Computed values

NaK₃Se₄O₁₀ (space group Pm) by hybrid DFT (HSE06) => calculated min. direct gap 2.950 eV
NbTaGe (space group Fmmm), [001] axis strained uniaxially by -1% by hybrid DFT (HSE06) => V/N 16.7 Å3/atom
hexagonal HfB₂ by DFT (r2SCAN) => cell length a 3.137 Å, cell length c 3.479 Å, density ρ 11.21 g/cc, nearest-neighbor distance averaged over all atoms 2.044 Å, average distance d_avg from Hf to the 12 nearest atoms 2.511 Å [experiment: a = 3.141, c = 3.47 Å (ZrB2 type, hexagonal, X-ray diffraction), density 11.2 g/cm³ (ceramic, bulk density)]
ZnRb₂GeSe₄ (space group I4̄2m), (100) plane strained biaxially by -3% by DFT (r2SCAN) (remark: without LO-TO splitting) => ω_max(Γ) 289 cm^-1